Crystal  Method  Remark  Result
tetragonal ZnGa2S4(100) grown on tetragonal HfO2(001)  r²SCAN+rVV10 with HSE06 band edges  -  ΔE_v (ZnGa2S4 relative to HfO2) -0.05 eV; ΔE_c (ZnGa2S4 relative to HfO2) -2.79 eV
crystalline W3Pt on amorphous Al2O3 with 2 O/nm² between them  r2SCAN meta-GGA  a learned potential made the glass; this method failed its lab check  metal gate effective work function 4.475 eV
F-43m GaN(110) on P41212 TeO2(101)  r²SCAN+rVV10  -  work of separation W_sep 1.11 J/m^2; smallest cross-interface atomic separation 1.91 Å; dipole potential step across the interface 0.59 eV
rhombohedral Al2O3(0001) grown on fcc Pd(111)  r²SCAN+rVV10  this method missed its lab check  out-of-plane static dielectric constant of the film material (bulk value) 11.2; clamped-ion bulk permittivity of the film material in the film thickness direction 3.08
I41/amd Mo2N(100) on I4/mmm Pr2O2Te(102)  r²SCAN+rVV10 with HSE06 band edges  this method failed a lab check: a barrier's change between two metals on one substrate; 4f levels left out  electron barrier height 0.90 eV; hole barrier height 1.35 eV
WS2 on SnSb2Te4  r²SCAN+rVV10 with HSE06 band edges  this method failed a lab check: barrier for holes  ΔE_v (SnSb2Te4 relative to WS2) 0.810 eV
Ba0.5Pb0.5HfO3/Sr0.5Pb0.5Zr0.75Sn0.25O3 on LaScO3(001)  a dielectric-dependent hybrid + SOC  this method failed a lab check: barrier for electrons  ΔE_c (Sr0.5Pb0.5Zr0.75Sn0.25O3 relative to Ba0.5Pb0.5HfO3) 0.576 eV
CoSi2/BeTe(001) interface  r²SCAN with HSE06 band edges  this method failed a lab check: a barrier's change between two contacts on one III–V crystal; this method failed a lab check: a barrier's change between two nitrides or other such compounds on Si or Ge  electron barrier height 2.16 eV; hole barrier height 0.24 eV
interface of InAs1−xPx (x = 0.1875) with InAs, strained to InAs0.875P0.125 (001)  HSE06 + SOC  -  ΔE_c (InAs relative to InAs0.8125P0.1875) -0.086 eV; ΔE_v (InAs0.8125P0.1875 relative to InAs) -0.078 eV; calculated bandgap of InAs0.8125P0.1875 0.467 eV; calculated bandgap of InAs 0.303 eV
cubic MnO(100) covered by hexagonal TaB2(10-12)  r²SCAN+rVV10 with HSE06 band edges  this method failed a lab check: a barrier's change between two metals on one substrate  electron barrier height 1.22 eV; hole barrier height 1.79 eV
I-42m Cu2CdSiTe4(001) on Fdd2 Sr3P4(100)  r²SCAN+rVV10 with HSE06 band edges  -  ΔE_v (Cu2CdSiTe4 relative to Sr3P4) 0.53 eV; ΔE_c (Cu2CdSiTe4 relative to Sr3P4) 0.16 eV
cubic Li2AgSb(110) covered by hexagonal Cr2AlC(0001)  r²SCAN+rVV10 with HSE06 band edges  this method failed a lab check: a barrier's change between two metals on one substrate  electron barrier height 0.66 eV; hole barrier height 0.00 eV